Calculated properties

CoCu2In4 [R-3m]
functional: DFT-r2SCAN
remark: doubtful
formation energy: 0.21 eV per atom

GaAl4P2As3 [R3m]
functional: SCAN+rVV10
remark: doubtful: it includes the strain energy of another functional's geometry
formation energy: -0.59 eV per atom